Simulation summary

Formula & Symmetry & Case & Functional & Remark & Result \\
\hline
one adsorbed Ga atom on an Au(100) substrate & - & - & r2SCAN+rVV10 & this method missed its lab check on barriers & hopping diffusion barrier in the easiest direction 0.587 eV \\
gaseous MoCl5(OSiMe3) & - & name: pentachloro(trimethylsiloxo)molybdenum & binary-encounter-Bethe (BEB) theory on Hartree-Fock orbitals with an ωB97M-V threshold & not checked against measurements & peak total electron-impact ionization cross section 31.6 Å²; electron energy at the peak of the ionization cross section 74 eV \\
exit-channel complex of the gas-phase reaction Cu(acac)2 + BCl3 → Cu(acac)Cl + BCl2OC(CH3)(CHC(CH3)(O)) & - & doublet; acac: acetylacetonate & ωB97X-D3(BJ) & - & B-O distance (bond that the reaction forms) 1.47 Å; B-O Mayer bond order (bond that the reaction forms) 1.92 \\
a-InGaO (In:Ga = 3:1) & - & O atom (bonded to 3 In and 1 Ga at 1.93 to 2.46 Å), defect-free, melt-quenched sample 6 & r²SCAN & such values missed their lab check; a learned potential made the glass; the sign means little, as η is near 1 & quadrupole coupling C_Q of ¹⁷O -3.01 MHz; field-gradient asymmetry η 0.95 \\
clean β-Si3N4(10-10) surface & - & etch step CH2F2(g) → CH2F (on 1 N) + F (on 1 Si), with the surface's N-Si parted (CH2F2 breaking its C-F bond), supercell cross-section 1.32 nm² & RPBE//r2SCAN+rVV10 & not checked against measurements & activation barrier (from the start of the path) 0.06 eV; transition-state energy (relative to the separated reactants) -0.23 eV; reverse barrier 3.70 eV \\
In-Ga-Zn oxide (amorphous, 3:2:1 metal atomic ratio) & - & O atom (bonded to 3 In and 1 Zn; 3.44 Å from the defect) at interstitial H (charge +1; as a hydroxyl; nearest metals Zn at 2.4 Å, In at 2.6 Å, Zn at 2.8 Å, Ga at 3.2 Å and Ga at 3.4 Å) & r²SCAN & such values missed their lab check; a learned potential made the glass & quadrupole coupling C_Q of ¹⁷O 3.31 MHz; field-gradient asymmetry η 0.50 \\
GaF3(01-12), fivefold site & - & reaction Ga(C2H5)2* + F* + C2H6(g) → Ga(C2H5)3* + HF(g) at a top Ga atom (originally bonded to 5 F), 2.01 nm^2 surface supercell & rev-vdW-DF2//r2SCAN+rVV10 & not checked against measurements; a state may be metastable & reaction energy of the ligand's uptake 1.55 eV \\
amorphous InGaZnO4 with 6.9 OH/nm² & - & band of the O-H stretch of hydrogen-bonded OH bonded to In and Zr (one mode per cell) at the reacting site before the step O-ZrCl3* + H2O → O-ZrCl2(OH)* + HCl (earlier: ZrCl4 binds at O-H and loses Cl as HCl), supercell cross-section 1.2 nm² & rev-vdW-DF2 & one small patch, and a learned potential made the glass; other bonds also changed, which the equation doesn't show & mean length of the stretching bonds 1.046 Å \\
diamond-cubic germanium & - & pair made of a substitutional N dopant and a substitutional In dopant (NGe–InGe), at the measured lattice, charge -1, spin 1/2, about C3v symmetry, nucleus: Ge with 1 N at 2.06 Å and 3 Ge at 2.49 to 2.51 Å, with the most spin, mean of 3 alike & HSE06 & the cell is far too small for this state; sensitive to the k-mesh & net spin on the atom (in its Voronoi cell) 0.078 electrons; net s spin on the atom (in its PAW sphere) 0.018 electrons; net p spin on the atom (in its PAW sphere) 0.023 electrons; net d spin on the atom (in its PAW sphere) 0.002 electrons \\
Ti(CH3)Cl3 adsorbed on the C2H5-precovered Al-terminated Al3Ti(110) surface (5.7 C2H5/nm²) & - & cell cross-section 1.4 nm^2 & r2SCAN+rVV10//rev-vdW-DF2 & the same calculation in rev-vdW-DF2 missed its lab check on clean surfaces; an adsorbed state may be short-lived & adsorption energy (negative if bound) -0.39 eV \\
zinc blende gallium(III) phosphide & F-43m, No. 216 & pair made of H at an interstitial site and a P vacancy (H_i–V_P), charge -1, spin 1/2, about Cs symmetry, nucleus: P with 4 Ga at 2.35 to 2.40 Å, 2.4 Å from the atom with the most spin & r2SCAN on HSE06 geometries & the isotropic part lacks core polarization & isotropic ³¹P hyperfine coupling a 207 MHz; axial ³¹P hyperfine coupling b (A∥ = a + 2b) 19.2 MHz \\
Si vacancy with added H near the interface of SiO2 on 4H-SiC(11-20) & - & Δz = 2.3 Å into 4H-SiC from interface 1 & TASK & one site in one model; the passivant doesn't stay bonded at the defect; the defect moves or rebonds away from this site; its rebonding leaves an atom further out short of a bond; its depth differs with its charge; the same calculation in HSE06 missed its lab check & transition level above valence band of 4H-SiC (+2/+1) 0.23 eV; transition level above valence band of 4H-SiC (+1/0) 1.37 eV; transition level above valence band of 4H-SiC (0/-1) 1.69 eV \\